Crystal & System & Functional & Remark & out-of-plane d33,f of a substrate-clamped film [pm/V] \\
\hline
Mg and Hf co-doped wurtzite GaN (16.7% and 16.7% of cation sites, respectively) & (0001) film, 0% biaxial strain, one Ga32Mg8Hf8N48 SQS, single-domain & DFT-r2SCAN & the same calculation in r2SCAN+rVV10 missed its lab check & 6.11 \\